Calculated properties

compound  case  theory  remark  result
bilayer of BiTeCl (Te-Bi-Cl from the bottom) in AbC BaC stacking  site order: bottom to top, uppercase = anion  optB86b-vdW  not checked against measurements; sensitive to the choice of valence shells  total energy relative to the AbC AcB stacking -5.87 meV per unit cell; interlayer spacing d (between the facing atomic planes) 2.966 Å
PtSSe (S-Pt-Se from the bottom) on PtSe2 bilayer with the PtSe2 layer on AbC and the PtSSe layer on CbA sites  stacking sequence read from the bottom up, capital letters denote anions, lattice-matched by strain  HSE06-D3(BJ) on r²SCAN+rVV10 geometries  not checked against measurements; sensitive to the layer spacing, which this method didn't relax  total energy relative to the AbC AcB stacking 196.84 meV per unit cell
a bilayer of ZrSSe (S-Zr-Se from the bottom) on SnSe2 with its upper layer shifted 5/12 of the cell's long diagonal from AbC CbA stacking  sites lettered from the bottom, anions in capitals, strained to a common lattice, AbC AcB is at 1/3  r²SCAN+rVV10  not checked against measurements  total energy relative to the AbC AcB stacking 5.51 meV per unit cell; interlayer spacing d (between the facing atomic planes) 3.199 Å; potential step ΔV (upper minus lower vacuum) -110.5 mV